H-Si(110) surface with each top Si atom singly terminated, etch step (*Si)(*SiH)2SiH + H2(g) → (*SiH)2SiH2 + *SiH (H2 breaking the Si-Si back bond), computational cell spanning 1.25 nm² in the surface plane
functional: rev-vdW-DF2//r²SCAN+rVV10
remark: r2SCAN+rVV10 missed its lab check on barriers
activation energy Ea with respect to the adsorbed reactant state: 2.65 eV
transition-state energy minus the sum of the isolated reactant energies: 2.61 eV
Ea (reverse): 2.18 eV

α-cristobalite SiO2(101) surface with a single-silanol density of 4.9 nm⁻², reaction O-SiH3* + H2O + H2O → O-SiH2(OH)* + H2 + H2O (co-reactant's ligand exchange; following O-H* + SiH3(NiPr2) → O-SiH3* + HNiPr2; the grafted Si is bonded to one O of the surface), cell cross-section 1.63 nm² parallel to the surface
functional: ωB97M-V//r²SCAN+rVV10
remark: r2SCAN+rVV10 missed its lab check on barriers; a higher saddle may lie on the way
energy barrier measured from the adsorbed state: 1.45 eV
ΔE‡ measured from the infinitely separated reactants: 0.17 eV
reverse reaction barrier relative to the adsorbed product state: 1.88 eV

bare Mo(110), reaction acetone → C3H5O* + H* (by C-H scission), 1.12 nm² cell
functional: optB88-vdW//r²SCAN+rVV10
remark: r2SCAN+rVV10 missed its lab check on barriers; the adsorbed molecule has a nearly broken bond
reaction barrier from the adsorbed state: 0.52 eV

a-TiO2 (4.1 OH/nm²), reaction MoO2(acac)2 → MoO2(acac)* + acac* (MoO2(acac)2 = bis(acetylacetonato)dioxomolybdenum), cell footprint 1.46 nm²
functional: rev-vdW-DF2//r²SCAN+rVV10
remark: r2SCAN+rVV10 missed its lab check on barriers; a higher saddle may lie on the way; a lower, reacted state exists; an unconfirmed saddle; one patch of a glass that a learned potential made
reaction barrier from the adsorbed state: 0.78 eV